Calculated properties

Formula, Symmetry, Case, Theory, Remark, Result
tetragonal FePt4Zn, P4/mmm, -, DFT (r2SCAN), -, density of states within about 0.2 eV of the Fermi level 0.487 states/eV per atom; spin polarisation near the Fermi level -28.38 %; largest spin moment on one atom 3.277 μB
tetragonal Mn3Fe4, I4/mmm, -, DFT (r2SCAN), -, density of states within about 0.2 eV of the Fermi level 0.721 states/eV per atom; spin polarisation near the Fermi level 36.66 %; largest spin moment on one atom 2.753 μB
orthorhombic AuCu3In (001) surface, Imma, thickness t = 6.4 Å, hybrid DFT (HSE06), -, density of states within about 0.2 eV of the Fermi level 0.243 states/eV per atom
orthorhombic Nb2Pt3, Immm, -, DFT (r2SCAN), -, density of states within about 0.2 eV of the Fermi level 0.561 states/eV per atom
monoclinic SrCa2Cu9 (100) surface, C2/m, thickness t = 8.4 Å, HISS, "doubtful: the k-mesh, or the interpolation on it, may be too coarse", density of states within about 0.2 eV of the Fermi level 0.279 states/eV per atom
tetragonal VCr2, I4/mmm, -, HISS, -, density of states within about 0.2 eV of the Fermi level 0.387 states/eV per atom; mean Fermi velocity 6.666 10⁵ m/s
Co3Pt4Ni2, -, "(100) film, about 8 Å thick (on the ordered crystal's own axes), with Al for the outermost Pt", DFT-PBEsol, -, density of states within about 0.2 eV of the Fermi level 1.156 states/eV per atom; spin polarisation near the Fermi level -54.32 %; largest spin moment on one atom 1.923 μB
LaScNiP2, P63mc, "(10-10) surface, 6.9 Å film", DFT-PBEsol, -, density of states within about 0.2 eV of the Fermi level 0.604 states/eV per atom
Mn3Fe5, R-3m, "(11-20) surface, 3.6 Å film", DFT-PBEsol, not the ground state; doubtful, density of states within about 0.2 eV of the Fermi level 2.134 states/eV per atom
tetragonal MgRh2Zn2 (100) surface, P4/mbm, thickness t = 13.8 Å, r²SCAN+SOC, -, density of states within about 0.2 eV of the Fermi level 0.406 states/eV per atom
L10 PdCd (110) surface, -, thickness t = 6.4 Å, DFT-PBEsol, -, density of states within about 0.2 eV of the Fermi level 0.390 states/eV per atom
Ti2Co2In, P4/mbm, "(100) surface, 10.5 Å film", hybrid DFT (HSE06), -, density of states within about 0.2 eV of the Fermi level 0.417 states/eV per atom
rhombohedral BaNiGe2 (11-20) surface, R-3m, thickness t = 8.1 Å, HSEsol+SOC, -, density of states within about 0.2 eV of the Fermi level 0.434 states/eV per atom
Mg6Pt5Ag, P2/m, "(001) surface, 13.7 Å film", DFT (r2SCAN), -, density of states within about 0.2 eV of the Fermi level 0.271 states/eV per atom
Fe2Pt2Ni5, -, "film, in (100) orientation,, thickness: approx. 12 Å, indexing: ordered cell, substitution: Mn for outermost Ni", HISS, -, density of states within about 0.2 eV of the Fermi level 0.280 states/eV per atom; spin polarisation near the Fermi level -18.09 %; largest spin moment on one atom 4.221 μB
WRu2Al, P4/mmm, "(110) surface, 8.4 Å film", vdW-DF2, -, density of states within about 0.2 eV of the Fermi level 0.800 states/eV per atom
tetragonal AgIn5 (110) surface, P4/mmm, thickness t = 9.2 Å, DFT-PBEsol, doubtful, density of states within about 0.2 eV of the Fermi level 0.448 states/eV per atom
tetragonal V4Fe5Al (110) surface, P4/mmm, thickness t = 8.0 Å, r²SCAN+rVV10, doubtful, density of states within about 0.2 eV of the Fermi level 0.866 states/eV per atom; spin polarisation near the Fermi level -15.31 %; largest spin moment on one atom 2.645 μB
CeAl, -, "film, in (110) orientation,, thickness ≈ 9 Å, Y substituted for the outermost Ce", rVV10, -, density of states within about 0.2 eV of the Fermi level 2.304 states/eV per atom; spin polarisation near the Fermi level 43.76 %; largest spin moment on one atom 0.714 μB
monoclinic CaLaO4, Cm, -, AM05, -, density of states within about 0.2 eV of the Fermi level 0.994 states/eV per atom
orthorhombic BaPtZn3 (010) surface, Cmc2_1, thickness t = 12.0 Å, r²SCAN+D3(BJ)-ATM, -, density of states within about 0.2 eV of the Fermi level 0.461 states/eV per atom
Pt4Pd5Zn4, -, "film, in (110) orientation,, thickness ≈ 14 Å, indices referred to the ordered cell", DFT-PBEsol, -, density of states within about 0.2 eV of the Fermi level 0.620 states/eV per atom
SrMgLaIn, -, "film, in (110) orientation,, thickness ≈ 14 Å, Pb substituted for the outermost In", hybrid DFT (HSE06), -, density of states within about 0.2 eV of the Fermi level 0.605 states/eV per atom
hexagonal YCuPb (10-10) surface, P6_3mc, thickness t = 15.8 Å, hybrid DFT (HSE06), -, density of states within about 0.2 eV of the Fermi level 0.279 states/eV per atom